Computed values

PBE run on GeSi3 (space group Pmn21), (100) surface, 5.9 Å film, hydrogen-capped finished: calculated energy gap = 2.11 eV
WC run on WVS2Te2 (space group P3m1), Bi substituting for Te (next to 3 V), 1 in 8 finished: DOS within ~0.4 eV of EF = 0.354 states/eV per atom, spin polarization near EF = -20.61 %, M_tot per cell = 3.86 μB, largest local magnetic moment (spin contribution) = 1.030 μB
r²SCAN+D3(BJ) run on 1T-PtSe2 (space group P-3m1), P substituting for Se, 16.7% P finished: unit cell dimension a = 3.730 Å, length of lattice vector c = 4.887 Å, mean dopant-site bond length (CN = 3) = 2.378 Å, change in cell volume per atom = -6.238 %
PBEsol run on fcc La (space group Fm-3m), (001) surface, 10.2 Å film finished: ⟨dNN⟩ = 3.547 Å, z_max − z_min of the slab's atomic positions = 7.349 Å, minimum interatomic distance = 3.529 Å